In₂SSc₂ (No. 166) was studied in LDA, where its lowest optical phonon at the zone centre (negative if imaginary) equals 50.60 cm⁻¹.
Al₂GaTi (No. 139) was studied in HSE06, where its lowest optical phonon at the zone centre (negative if imaginary) equals 143.4 cm⁻¹.